Computed values

Ti5Si3/CdS (0001) interface by r2SCAN with HSE06 band edges (remark: this method failed a lab check: a barrier's change between two contacts on one III–V crystal; this method failed a lab check: a barrier's change between two nitrides or other such compounds on Si or Ge) -> Schottky barrier to the conduction band -0.844 eV, Schottky barrier to the valence band 3.01 eV
Sn (101)/Pd3P2S8 (0001) Schottky contact by r2SCAN+rVV10 with HSE06 band edges (remark: this method failed a lab check: a barrier's change between two metals on one substrate) -> Schottky barrier to the conduction band 0.378 eV, Schottky barrier to the valence band 2.15 eV
Ag (001)–Hf-ended SrHfO3 (101) (orthorhombic perovskite structure) interface by r2SCAN+rVV10 with HSE06 band edges -> Schottky barrier to the conduction band 2.29 eV
C2/m CuAl(10-1) on Pm-3m KMgF3(100), fit 2 by r2SCAN+rVV10 with HSE06 band edges (remark: this method failed a lab check: a barrier's change between two metals on one substrate) -> Schottky barrier to the conduction band 2.73 eV, Schottky barrier to the valence band 7.07 eV